DFT results

[DFT-LDA] rutile TiO2, (100) film at -2% biaxial strain, space group Pnnm, the ideal rutile cell's axes (remark: the same calculation in PBEsol on the r2SCAN+rVV10 structure missed its lab check): a-axis high-frequency permittivity ε_∞ = 7.47, clamped-ion permittivity along the b axis = 7.17, optical dielectric constant along the c axis = 8.82
[PBEsol on r2SCAN+rVV10 geometries] perovskite compound CaTiO3, (001) film coherently strained to LaNiO3, space group P21/m, pseudocubic axes with a ≤ b (remark: this method missed its lab check): a-axis high-frequency permittivity ε_∞ = 6.29, clamped-ion permittivity along the b axis = 6.28, optical dielectric constant along the c axis = 6.28
[PBEsol on r2SCAN+rVV10 geometries] RP Sr5Ti4O13, (001) film clamped to the lattice of SrMoO3, space group Cmc21, the ideal Ruddlesden-Popper cell's axes a ≤ b (remark: this method missed its lab check): a-axis high-frequency permittivity ε_∞ = 5.55, clamped-ion permittivity along the b axis = 5.55, optical dielectric constant along the c axis = 5.60
[DFT (PBEsol)] perovskite BaSnO3, (111) film at 0% biaxial strain, space group R-3c, pseudocubic axes a ≤ b ≤ c (remark: the same calculation in PBEsol on the r2SCAN+rVV10 structure missed its lab check; its symmetry isn't settled; the gap is narrow, which makes responses unsure): a-axis high-frequency permittivity ε_∞ = 4.99, clamped-ion permittivity along the b axis = 4.99, optical dielectric constant along the c axis = 5.00
[PBEsol on r2SCAN+rVV10 geometries] RP Ca3Hf2O7, (001) film at -2% biaxial strain, space group Cmc21, the ideal Ruddlesden-Popper cell's axes a ≤ b (remark: this method missed its lab check): a-axis high-frequency permittivity ε_∞ = 4.23, clamped-ion permittivity along the b axis = 4.23, optical dielectric constant along the c axis = 4.18
[r2SCAN+rVV10] rutile TiO2 supercell (8 formula units) with 1 Hf substituting for Ti, (110) film clamped to the lattice of IrO2, space group Imm2, the ideal rutile cell's axes a ≤ b (remark: not checked against measurements; functionals give different space groups; for one orientation of the dopants; from finite fields, so perhaps 2-3% low): a-axis high-frequency permittivity ε_∞ = 6.19, clamped-ion permittivity along the b axis = 6.19, optical dielectric constant along the c axis = 6.71
[PBEsol on r2SCAN+rVV10 geometries] TiO2 (anatase, 8 f.u.) with W on 1 of the Ti sites and N on 2 of the O sites, energetically most favorable arrangement found, no external stress, Cm space group, axes of the anatase parent cell with a ≤ b (remark: this method missed its lab check): a-axis high-frequency permittivity ε_∞ = 7.04, clamped-ion permittivity along the b axis = 7.57, optical dielectric constant along the c axis = 6.64
[DFT-LDA] perovskite compound SrSnO3, (001) thin film at a biaxial misfit strain of +2%, Pnma symmetry, a ≤ b in pseudocubic notation (remark: the same calculation in PBEsol on the r2SCAN+rVV10 structure missed its lab check): a-axis high-frequency permittivity ε_∞ = 4.51, clamped-ion permittivity along the b axis = 4.51, optical dielectric constant along the c axis = 4.41
[PBEsol on r2SCAN+rVV10 geometries] anatase-type TiO2 containing 1 oxygen vacancy and 2 Ti-site Al for every 12 formula units, most stable configuration found, cell and ions fully relaxed, C2/m symmetry, ideal anatase axes (a ≤ b) (remark: this method missed its lab check): a-axis high-frequency permittivity ε_∞ = 5.83, clamped-ion permittivity along the b axis = 5.62, optical dielectric constant along the c axis = 5.61
[DFT (PBEsol)] oxygen-deficient Al-doped rutile TiO2 (2 Ti-site Al and 1 O vacancy in 16 f.u.), lowest arrangement found, (100) film at -1% biaxial strain, space group Cm, the ideal rutile cell's axes (remark: the same calculation in PBEsol on the r2SCAN+rVV10 structure missed its lab check; the rutile cell can't hold a distortion that may lower it): a-axis high-frequency permittivity ε_∞ = 6.22, clamped-ion permittivity along the b axis = 6.09, optical dielectric constant along the c axis = 7.64
[DFT-LDA] perovskite (SrTiO3)_8 cell with 1 O missing and Ca occupying 1 of the Ti positions, minimum-energy configuration among those sampled, fully optimized, P1 symmetry, a ≤ b ≤ c in pseudocubic notation (remark: the same calculation in PBEsol on the r2SCAN+rVV10 structure missed its lab check): a-axis high-frequency permittivity ε_∞ = 5.49, clamped-ion permittivity along the b axis = 5.56, optical dielectric constant along the c axis = 5.54
[PBEsol on r2SCAN+rVV10 geometries] rutile TiO2 supercell (8 formula units) with 1 Sn substituting for Ti, epitaxial (110) film fully strained on an IrO2 substrate, P1 phase, parent rutile axes a ≤ b (remark: this method missed its lab check): a-axis high-frequency permittivity ε_∞ = 7.06, clamped-ion permittivity along the b axis = 7.05, optical dielectric constant along the c axis = 7.77
[DFT (PBEsol)] perovskite SrHfO3 with 1 Sc_Hf and 1 Nb_Hf substitutions in 8 formula units, stress-free P-1 structure, most stable ordering found, pseudocubic frame with a ≤ b ≤ c (remark: the same calculation in PBEsol on the r2SCAN+rVV10 structure missed its lab check): a-axis high-frequency permittivity ε_∞ = 4.56, clamped-ion permittivity along the b axis = 4.59, optical dielectric constant along the c axis = 4.60
[DFT (PBEsol)] (111)-stacked superlattice of perovskite-structured SrTiO3 and SrSnO3, 2 and 2 cation planes in turn, stress-free, space group Pc, pseudocubic axes a ≤ b ≤ c (remark: the same calculation in PBEsol on the r2SCAN+rVV10 structure missed its lab check): a-axis high-frequency permittivity ε_∞ = 5.10, clamped-ion permittivity along the b axis = 5.13, optical dielectric constant along the c axis = 5.13
[DFT (PBEsol)] (110)-stacked superlattice of perovskite-structured SrTiO3 and BaTiO3, 2 and 2 cation planes in turn, stress-free, space group Pc, pseudocubic axes a ≤ b (remark: the same calculation in PBEsol on the r2SCAN+rVV10 structure missed its lab check): a-axis high-frequency permittivity ε_∞ = 6.08, clamped-ion permittivity along the b axis = 6.08, optical dielectric constant along the c axis = 6.16
[DFT-LDA] perovskite SrTiO3:Sn (4 Sn_Ti per 8 f.u.), P1, one SQS, σ_ij = 0, pseudocubic frame with a ≤ b ≤ c (remark: the same calculation in PBEsol on the r2SCAN+rVV10 structure missed its lab check): a-axis high-frequency permittivity ε_∞ = 5.02, clamped-ion permittivity along the b axis = 5.00, optical dielectric constant along the c axis = 5.01